Calculated properties

We ran mBEEF on a neutral Sn vacancy (site 1 of 2) in SnGe3 (space group C2) (36-atom cell) and found that its D(E) averaged from about 0.4 eV below to about 0.4 eV above E$_{F}$ is 0.222 states/eV per atom.
When In$_{2}$AuPd (space group Fm$\bar{3}$m, cubic) is calculated with MACE-MPA-0 (machine-learned potential), the longitudinal wave speed c$_{L}$ in a polycrystal is 2.963 km s⁻¹, the transverse elastic wave velocity in the polycrystal is 0.976 km s⁻¹ and the Θ$_{D}$ (elastic) is 123.1 K.